According to transition-state theory on r2SCAN+rVV10, the reaction [C4H9S]* + Ru(tmm)(CO)3 → [C4H9S]Ru(tmm)(CO)2* + CO (Ru(tmm)(CO)3 = tricarbonyl(trimethylenemethane)ruthenium) at a full inhibitor layer of butanethiol (bound by BuSH + NH2* → C4H9S* + NH3; 3.4 per nm²) on silicon (100)-(2×1) surface in which every dimer carries one NH2 group and one hydrogen atom (NH2 always on the same side of the row) (surface cell area 1.18 nm², p = 10 Pa) (remark: not checked against measurements; a spectator ligand has slipped on or left its metal; an unconfirmed saddle; with estimated vibrations) has an Arrhenius activation energy for reaction from the adsorbed state (250 °C) of 2.15 eV, a log10 of the frequency factor for reaction of the adsorbed molecule in s⁻¹ at 250 °C of 13.7, a log10(k/s⁻¹) from the adsorbed state at 250 °C of -7.1, a log10(k_−1/s⁻¹) for the reverse step at 250 °C of 4.0 and a log10 of the reactive uptake coefficient at 250 °C of -21.2.
According to transition-state theory on HSE06-D3(BJ)//r2SCAN+rVV10, the reaction O-H* + Ru(EtCp)2 → O-Ru(EtCp)* + EtCpH (Ru(EtCp)2 = bis(ethylcyclopentadienyl)ruthenium) at a full inhibitor layer of (dimethylamino)trimethylsilane (bound by SiMe3(NMe2) + H* → SiC3H9* + C2H7N; 3.3 per nm²), less one molecule per cell, on Si0.5Ge0.5(100) with OH on each dimer's Si and H on its Ge, on alternate sides of the row (surface cell area 1.22 nm², p = 10 Pa) (remark: not checked against measurements; one random arrangement of the alloy; with estimated vibrations) has an Arrhenius activation energy for reaction from the adsorbed state (250 °C) of 2.55 eV, a log10(k/s⁻¹) from the adsorbed state at 250 °C of -12.2, a log10(k_−1/s⁻¹) for the reverse step at 250 °C of 12.4 and a log10 of the reactive uptake coefficient at 250 °C of -22.0.
According to transition-state theory on r2SCAN+rVV10, the reaction C6H15OSi* + H2O → C6H16OSi + OH* at a full inhibitor layer of butyl(dimethylamino)dimethylsilane (bound by SiMe2(nBu)(NMe2) + H* → SiC6H15* + C2H7N; 2.5 per nm²) on amorphous HfO2 with 6.7 OH per nm² (1.19 nm² cell, gas at 10 Pa) (remark: this method missed its lab check on layers' densities and losses; crowded by its periodic images; one patch of a glass that a learned potential made) has an Arrhenius activation energy for reaction from the adsorbed state (250 °C) of 0.65 eV, a log10 of the frequency factor for reaction of the adsorbed molecule in s⁻¹ at 250 °C of 13.1, a log10(k/s⁻¹) from the adsorbed state at 250 °C of 6.9 and a log10 of the reactive uptake coefficient at 250 °C of -3.2.
According to transition-state theory on rev-vdW-DF2//r2SCAN+rVV10, the reaction [C6H5N]H* + Hf(OiPr)4 → [C6H5N]Hf(OiPr)3* + iPrOH (Hf(OiPr)4 = tetraisopropoxohafnium) at a full inhibitor layer of aniline (bound by aniline → C6H6N* + ½ H2; 2.7 per nm²) on pristine W(110) (surface cell area 1.48 nm², p = 10 Pa) (remark: not checked against measurements; an unconfirmed saddle; with estimated vibrations) has an Arrhenius activation energy for reaction from the adsorbed state (250 °C) of 0.91 eV, a log10(k/s⁻¹) from the adsorbed state at 250 °C of 1.6, a log10(k_−1/s⁻¹) for the reverse step at 250 °C of 6.9 and a log10 of the reactive uptake coefficient at 250 °C of -8.1.
At the transition-state theory on r2SCAN+rVV10 level, the reaction MoO2Br* + H2 → MoHO2* + HBr on disordered RuO2 layer on Ru(0001), with 3.8 OH per nm² (a model of ruthenium's native oxide), carrying the product of O-H* + MoO2Br2 → O-MoO2Br* + HBr (surface cell area 1.57 nm², p = 10 Pa) (remark: not checked against measurements; one patch of a glass that a learned potential made) shows an Arrhenius activation energy for reaction from the adsorbed state (250 °C) of 1.37 eV, a log10 of the frequency factor for reaction of the adsorbed molecule in s⁻¹ at 250 °C of 10.0, a log10(k/s⁻¹) from the adsorbed state at 250 °C of -3.2, a log10(k_−1/s⁻¹) for the reverse step at 250 °C of 9.6, an Arrhenius desorption energy E_des of the gaseous product, T = 250 °C of 0.32 eV and a base-10 logarithm of the Arrhenius A factor for release of the gaseous product from the surface, in s⁻¹, at 250 °C of 15.1.
According to transition-state theory on rev-vdW-DF2//r2SCAN+rVV10, the reaction RuO4 → RuO3* + O* at a full inhibitor layer of isopropanol (bound by iPrOH → C3H7O* + ½ H2; 3.4 per nm²) on pristine Cu(111) (surface cell area 1.48 nm², p = 10 Pa) (remark: not checked against measurements; the inhibitors move aside, over an unknown barrier; with estimated vibrations) has an Arrhenius activation energy for reaction from the adsorbed state (250 °C) of 0.93 eV, a log10(k/s⁻¹) from the adsorbed state at 250 °C of 4.2, a log10(k_−1/s⁻¹) for the reverse step at 250 °C of 6.4 and a base-10 logarithm of the per-site forward rate in s⁻¹ at 250 °C, assuming no reverse reaction of 3.9.
At the transition-state theory on optB88-vdW//r2SCAN+rVV10 level, the reaction C6H15OSi* + H2 → C6H16OSi + H* at a full inhibitor layer of butyl(dimethylamino)dimethylsilane (bound by SiMe2(nBu)(NMe2) + H* → SiC6H15* + C2H7N; 2.7 per nm²) on amorphous Al2O3 with 7.2 OH per 100 Å² of surface (surface cell area 1.11 nm², p = 10 Pa) (remark: r2SCAN+rVV10 missed its lab check on layers' densities and losses; one patch of a glass that a learned potential made; the slab has a lower form) shows an Arrhenius activation energy for reaction from the adsorbed state (250 °C) of 1.92 eV, a log10(k/s⁻¹) from the adsorbed state at 250 °C of -6.9, a log10(k_−1/s⁻¹) for the reverse step at 250 °C of 12.8 and a log10 of the reactive uptake coefficient at 250 °C of -21.3.
At the transition-state theory on r2SCAN+rVV10 level, the reaction HfCl4 → HfCl3* + Cl* at a full inhibitor layer of (dimethylamino)trimethylsilane (bound by SiMe3(NMe2) → SiC3H9* + C2H6N*; 1.1 per nm²) on (2×2)-O/Ru(0001) with 1/4 ML of O at hcp sites (surface cell area 1.76 nm², p = 10 Pa) (remark: not checked against measurements; with estimated vibrations) shows an Arrhenius activation energy for reaction from the adsorbed state (250 °C) of 0.32 eV, a log10 of the frequency factor for reaction of the adsorbed molecule in s⁻¹ at 250 °C of 13.1, a log10(k/s⁻¹) from the adsorbed state at 250 °C of 10.1, a log10(k_−1/s⁻¹) for the reverse step at 250 °C of 12.4 and a base-10 logarithm of the per-site forward rate in s⁻¹ at 250 °C, assuming no reverse reaction of 4.1.
At the transition-state theory on r2SCAN+rVV10 level, the reaction [C4H9S]* + Ru(tmm)(CO)3 → [C4H9S]Ru(tmm)(CO)2* + CO (Ru(tmm)(CO)3 = tricarbonyl(trimethylenemethane)ruthenium) at a full inhibitor layer of butanethiol (bound by BuSH → C4H9S* + ½ H2; 5.0 per nm²), less one molecule per cell, on molybdenum (110) surface with an ordered (2×1) oxygen adlayer in three-fold hollows at half-monolayer coverage (surface cell area 1.82 nm², p = 10 Pa) (remark: not checked against measurements; a higher saddle may lie on the way; an unconfirmed saddle; the reference layer relaxed to a lower form; with estimated vibrations) shows an Arrhenius activation energy for reaction from the adsorbed state (250 °C) of 2.20 eV, a log10 of the frequency factor for reaction of the adsorbed molecule in s⁻¹ at 250 °C of 12.5, a log10(k/s⁻¹) from the adsorbed state at 250 °C of -8.7, a log10(k_−1/s⁻¹) for the reverse step at 250 °C of 8.2 and a log10 of the reactive uptake coefficient at 250 °C of -22.8.
According to transition-state theory on r2SCAN+rVV10, the reaction Mo(MeCp)(CO)2(NO) → Mo(MeCp)(CO)(NO)* + CO (Mo(MeCp)(CO)2(NO) = dicarbonyl(methylcyclopentadienyl)(nitrosyl)molybdenum) at a full inhibitor layer of (dimethylamino)trimethylsilane (bound by SiMe3(NMe2) + H* → SiC3H9* + C2H7N; 2.8 per nm²) on amorphous SiO2 with 4.1 OH per 100 Å² of surface (surface cell area 1.45 nm², p = 10 Pa) (remark: not checked against measurements; one patch of a glass that a learned potential made; the slab has a lower form; with estimated vibrations) has an Arrhenius activation energy for reaction from the adsorbed state (250 °C) of 2.33 eV, a log10 of the frequency factor for reaction of the adsorbed molecule in s⁻¹ at 250 °C of 12.0, a log10(k/s⁻¹) from the adsorbed state at 250 °C of -10.5, a log10(k_−1/s⁻¹) for the reverse step at 250 °C of 9.5 and a log10 of the reactive uptake coefficient at 250 °C of -24.0.
At the transition-state theory on optB88-vdW//r2SCAN+rVV10 level, the reaction [C6H6N]* + Si2Cl6 → Cl* + [C6H6N]Si(SiCl3)Cl2 at a full inhibitor layer of aniline (bound by aniline → C6H6N* + ½ H2; 4.5 per nm²) on pristine TiN(100) (surface cell area 1.78 nm², p = 10 Pa) (remark: not checked against measurements; a higher saddle may lie on the way; its electronic state is in doubt; with estimated vibrations) shows an Arrhenius activation energy for reaction from the adsorbed state (400 °C) of 2.61 eV and a log10(k/s⁻¹) from the adsorbed state at 400 °C of -7.8.
According to transition-state theory on rev-vdW-DF2//r2SCAN+rVV10, the reaction aniline → NHPh* + H* (by N-H scission) on bare CoSi2(111) with the surface stacking sequence Si/Co/Si (surface cell area 1.10 nm², p = 10 Pa) (remark: this method missed its lab check on sticking probabilities; with estimated vibrations) has an Arrhenius activation energy for reaction from the adsorbed state (250 °C) of 0.72 eV, a log10(k/s⁻¹) from the adsorbed state at 250 °C of 6.3, a log10(k_−1/s⁻¹) for the reverse step at 250 °C of 2.1 and a log10 of the reactive uptake coefficient at 250 °C of -2.8.
At the transition-state theory on rev-vdW-DF2//r2SCAN+rVV10 level, the reaction Ru(chd)(CO)3 → Ru(chd)(CO)2* + CO (Ru(chd)(CO)3 = tricarbonyl(1,3-cyclohexadiene)ruthenium) on amorphous WO3 with 4.1 × 10¹⁴ OH/cm² (model of W native oxide) (surface cell area 1.46 nm², p = 10 Pa) (remark: this method missed its lab check on sticking probabilities; a lower path may exist; one patch of a glass that a learned potential made) shows an Arrhenius activation energy for reaction from the adsorbed state (250 °C) of 1.66 eV, a log10(k/s⁻¹) from the adsorbed state at 250 °C of -1.8, a log10(k_−1/s⁻¹) for the reverse step at 250 °C of 7.6 and a log10 of the reactive uptake coefficient at 250 °C of -14.7.
At the transition-state theory on r2SCAN+rVV10 level, the reaction RuCp2 → C10H9Ru* + H* (by C-H scission, and then H2O leaves to the gas, taking the surface's OH with it; RuCp2 = bis(cyclopentadienyl)ruthenium) on a-MoO3 with 4.1 OH/nm² (Mo native oxide model) (surface cell area 1.46 nm², p = 10 Pa) (remark: this method missed its lab check on sticking probabilities; a lower path may exist; a spin crossing wasn't calculated; a structure isn't fully relaxed; an electron probably moves on adsorption; from a constrained structure, not a true saddle; its electronic state is in doubt; one patch of a glass that a learned potential made; the adsorbed molecule is an ion; the path was followed in a higher electronic state; with estimated vibrations) shows an Arrhenius activation energy for reaction from the adsorbed state (250 °C) of 1.48 eV, a log10 of the frequency factor for reaction of the adsorbed molecule in s⁻¹ at 250 °C of 12.1 and a log10(k/s⁻¹) from the adsorbed state at 250 °C of -2.2.
At the transition-state theory on r2SCAN+rVV10 level, the reaction HfCl4 → HfCl3* + Cl* at a full inhibitor layer of aniline (bound by aniline → C6H6N* + ½ H2; 3.9 per nm²), less one molecule per cell, on bare TaN(100) (cubic, distorted) (surface cell area 1.54 nm², p = 10 Pa) (remark: not checked against measurements; its electronic state is in doubt; the ideal slab's distortion is peculiar to this cell; with estimated vibrations) shows an Arrhenius activation energy for reaction from the adsorbed state (250 °C) of 0.96 eV, a log10 of the frequency factor for reaction of the adsorbed molecule in s⁻¹ at 250 °C of 13.1, a log10(k/s⁻¹) from the adsorbed state at 250 °C of 3.9, a log10(k_−1/s⁻¹) for the reverse step at 250 °C of 4.1 and a base-10 logarithm of the per-site forward rate in s⁻¹ at 250 °C, assuming no reverse reaction of 3.7.
According to transition-state theory on rev-vdW-DF2//r2SCAN+rVV10, the reaction Ru(dmpd)* + H2 → RuH(dmpd)* + H* (with that H on an atom that held the fragment) on amorphous Si3N4 with 4.3 NH2 and 4.3 NH per nm², carrying the product of N-H* + Ru(dmpd)2 → N-Ru(dmpd)* + Hdmpd (surface cell area 1.16 nm², p = 10 Pa) (remark: not checked against measurements; its edge-sharing tetrahedra may be unusually reactive; one patch of a glass that a learned potential made; the precursor's own reaction is doubtful; the slab has a lower form) has an Arrhenius activation energy for reaction from the adsorbed state (250 °C) of 0.49 eV, a log10(k/s⁻¹) from the adsorbed state at 250 °C of 8.3, a log10(k_−1/s⁻¹) for the reverse step at 250 °C of 7.9 and a base-10 logarithm of the per-site forward rate in s⁻¹ at 250 °C, assuming no reverse reaction of -2.2.
According to transition-state theory on optB88-vdW//r2SCAN+rVV10, the reaction MoO2Cl2 → MoO2Cl* + Cl* at a full inhibitor layer of (dimethylamino)trimethylsilane (bound by SiMe3(NMe2) → SiC5H14N* + ½ H2; 1.9 per nm²), less one molecule per cell, on pristine Ir(111) (surface cell area 1.59 nm², p = 10 Pa) (remark: not checked against measurements; with estimated vibrations) has an Arrhenius activation energy for reaction from the adsorbed state (400 °C) of 0.05 eV, a log10(k/s⁻¹) from the adsorbed state at 400 °C of 12.9, a log10(k_−1/s⁻¹) for the reverse step at 400 °C of 12.0 and a base-10 logarithm of the per-site forward rate in s⁻¹ at 400 °C, assuming no reverse reaction of 4.2.
According to transition-state theory on ωB97M-V//r2SCAN+rVV10, the reaction Ru(tmm)(CO)3 → RuC7H6O3* (in which the surface's O-H bond parts; Ru(tmm)(CO)3 = tricarbonyl(trimethylenemethane)ruthenium) on hydroxylated hexagonal La2O3(0001) slab with a surface OH concentration of 10.0 nm⁻² (surface cell area 1.20 nm², p = 10 Pa) (remark: r2SCAN+rVV10 missed its lab check on sticking probabilities; includes a rearrangement of the surface; the slab has a lower form; the surface has many forms, and lower ones may exist) has an Arrhenius activation energy for reaction from the adsorbed state (250 °C) of 0.72 eV, a log10(k/s⁻¹) from the adsorbed state at 250 °C of 5.0 and a base-10 logarithm of the per-site forward rate in s⁻¹ at 250 °C, assuming no reverse reaction of -1.8.
According to transition-state theory on rev-vdW-DF2//r2SCAN+rVV10, the reaction Ru(PhEt)(Et-chd) → Ru(PhEt)* + Et-chd (Ru(PhEt)(Et-chd) = (1-ethyl-1,4-cyclohexadiene)(ethylbenzene)ruthenium) on 4H-SiC(0001), with one H on each top Si atom (0.98 nm² cell, gas at 10 Pa) (remark: this method missed its lab check on sticking probabilities; a lower path may exist; a structure isn't fully relaxed; crowded by its periodic images; on the hexagonally stacked one of this polytype's two terraces; the saddle may be that of another motion) has an Arrhenius activation energy for reaction from the adsorbed state (250 °C) of 1.80 eV, a log10(k/s⁻¹) from the adsorbed state at 250 °C of -3.5, a log10(k_−1/s⁻¹) for the reverse step at 250 °C of 4.4 and a log10 of the reactive uptake coefficient at 250 °C of -15.4.